amorphous-phase GeSe, reaction Ge-Ge + HCl → Ge-Cl + H-Ge of one molecule with one Ge-Ge bond, at one 2.6 Å bond picked for a low transition state, with the attacked Ge bonded to 3 Se and 1 Ge, and the leaving Ge to 2 Se and 1 Ge at angles of 92° and 93° to the bond, in the product by r²SCAN+rVV10 (remark: a learned potential made the glass; the attacked bond doesn't fully break) => Bader charge on Ge at the site of attack 0.96 e, Bader charge of the leaving germanium 0.83 e, Bader charge of the chlorine from the molecule -0.60 e, Bader charge on the transferred H atom -0.24 e
amorphous-phase GeS2, reaction Ge-S + NH3 → Ge-NH2 + H-S of one molecule with one Ge-S bond, at one 2.14 Å bond picked for a low transition state, with the attacked Ge bonded to 3 S, and the leaving S to 2 Ge at an angle of 100° to the bond, at the transition state by r²SCAN+rVV10 (remark: a learned potential made the glass; the attacked bond doesn't fully break) => Bader charge on Ge at the site of attack 1.55 e, Bader charge of the leaving sulfur -0.60 e, Bader charge of the nitrogen from the molecule -1.34 e, Bader charge on the transferred H atom 0.31 e